First-principles data

formula & space group & method & volume [Å³ per atom] \\
\hline
GaSeI & C2/m & vdW-DF3-opt1 & 30.4 \\